Computed values

1. melt-quenched amorphous InGaZnO4 (quench rate 3 K/ps), O atom (bonded to 1 In, 1 Ga and 1 Zn; 2.79 Å from the defect) at an O vacancy holding one H (charge +1; as H on metal; the missing O was bonded to 2 Ga and 1 Zn; nearest metals Ga at 1.8 Å, Ga at 2.0 Å, Zn at 2.7 Å, Zn at 2.9 Å and Zn at 3.2 Å): r2SCAN (remark: not checked against measurements; a learned potential made the glass; without the cell's charged background, about 0.2 eV higher per unit of positive charge; with the core hole its sign may differ) initial-state ΔBE(O 1s) vs. the O mean in the defect-free film -0.21 eV, initial-state O 1s core-level binding energy shift relative to the same atom in the defect-free structure 0.14 eV